First-principles data

Within r2SCAN+D3(BJ), a Cl-for-Te substitution (Cl_Te) (next to 3 In) in AgIn5Te8 in P-42m (1 in every 16 substituted) is found to have a substitution energy of 0.0 eV.

A Cu-for-Zn substitution (Cu_Zn) in chalcopyrite zinc tin arsenide in I-42d (1 in every 8 substituted) was studied in r2SCAN+rVV10, where its substitution energy equals 1.0 eV.